Computed values

| compound | case | functional | remark | Ga 2p binding energy shift scatter (1σ, 10 sites where the selected atom is Ga) [eV] | In 3d binding energy shift scatter (1σ, 11 sites where the selected atom is In) [eV] |
|---|---|---|---|---|---|
| amorphous InGaZnO4 with a low mass density of 5.53 g cm⁻³ | metal atom (of those within 4 Å) whose 1s level changes most at interstitial H (charge +1) | LAK ΔSCF on r2SCAN geometries | not checked against measurements; a learned potential made the glass; some sites include a lasting rearrangement of the glass | 0.29 | 0.32 |